First-principles data

## Pt2B (space group Fddd), (010) surface, 4.3 Å film
DFT (r2SCAN) results
remark: doubtful
density of states within about 0.2 eV of the Fermi level: 0.625 states/eV per atom

## AgYCaS3 (space group #11)
r2SCAN+SOC results
mean electron mass: 0.54 m_e

## SnGe2 (space group C2/m), (100) surface, 9.0 Å film, hydrogen-capped
DFT (PBEsol) results
calculated band gap: 0.51 eV

## AgYLaMg(110) slab (space group #99), 5.3-Å-thick slab
DFT (r2SCAN) results
mean distance to the nearest neighbour: 3.041 Å
distance between the film's outermost nuclei: 3.531 Å
shortest distance between two atoms: 2.868 Å

## W2ZrTe6 (space group #162)
DFT (LDA) results
calculated band gap: 0.00 eV

## ordered In0.5Al0.5P0.5As0.5(100) slab (space group #25), 10.2-Å-thick slab
DFT (PBEsol) results
ionization energy: 5.23 eV

## CuGaOS (space group P21/c), (001) surface, 14.7 Å film
hybrid DFT (HSE06) results
calculated smallest direct gap: 1.850 eV

## Pd2Ba3Ge4(110) slab (space group #12), 4.0-Å-thick slab
DFT (r2SCAN) results
ionization energy: 2.61 eV

## Y3Cu2In3 (space group P-62m), (10-10) surface, 12.9 Å film
HSE03 results
density of states within about 0.2 eV of the Fermi level: 0.723 states/eV per atom

## ZrSn2S3Se3 (space group P3m1), P substituting for S (site 3 of 3), 1 in 12
r2SCAN+D3(BJ) results
lattice constant a: 3.763 Å
lattice constant c: 17.94 Å
mean distance from the doped site to its 3 nearest neighbours: 2.585 Å
change in volume per atom: -0.635 %

## BaCa3Al8 (space group Cm), In substituting for Al (site 2 of 4), 1 in 24
SG4 results
remark: doubtful: it includes the strain energy of another functional's geometry
substitution energy: -0.04 eV

## Sn2Cs2O3 (space group #166)
SevenNet-0 (machine-learned potential) results
bulk modulus: 18 GPa

## Ni4Pt3Fe (space group #71)
hybrid DFT (HSE06) results
net moment: 1.02 μB/atom

## Co2SrSb2(101) slab (space group #139), 8.0-Å-thick slab
r2SCAN+rVV10 results
density of states within about 0.2 eV of the Fermi level: 0.632 states/eV per atom
spin polarisation near the Fermi level: -13.77 %
largest spin moment on one atom: 1.747 μB

## HfNiSi2 (space group P4/nmm)
DFT (r2SCAN) results
lattice constant a: 3.670 Å
lattice constant c: 8.767 Å
density: 8.251 g/cm³
mean distance to the nearest neighbour: 2.480 Å
shortest distance between two atoms: 2.287 Å

## Ca3Rh8In (space group R3m)
r2SCAN+SOC results
density of states within about 0.4 eV of the Fermi level: 0.935 states/eV per atom

## VRh2Ga (space group P4/mmm), Au substituting for Rh, 1 in 16
rev-vdW-DF2 results
remark: doubtful: it includes the strain energy of another functional's geometry
substitution energy: 0.86 eV

## Zr5Ge3O (space group #162), substitutional Hf impurity at the Zr site (8-fold site), substituted fraction x = 1/30
hybrid DFT (HSE06) results
substitution energy: 0.23 eV

## Fe5Ni6Ge (space group Immm)
SevenNet-l3i5 (machine-learned potential) results
lowest optical phonon at the zone centre (negative if imaginary): 78.96 cm⁻¹

## H6AsNO4 (space group I-42d), S substituting for N, 1 in 4
AM05 results
remark: doubtful: it includes the strain energy of another functional's geometry
substitution energy: 3.84 eV

## ordered Cs0.75Na0.25Te (space group #71)
hybrid DFT (HSE06) results
calculated smallest direct gap: 1.463 eV
hole mass (harmonic mean over directions): 0.992 m_e

## ordered Co2WSi0.5Ge1.5 (space group #38)
DFT (r2SCAN) results
mean distance from Ge to its 5 nearest neighbours: 2.288 Å

## Zr3TiAu4In8 (space group I4/mmm)
SOGGA results
energy of formation: -0.40 eV/atom

## fluorite-type Ga2Au(111) slab, 7.0-Å-thick slab
DFT (r2SCAN) results
work function: 4.25 eV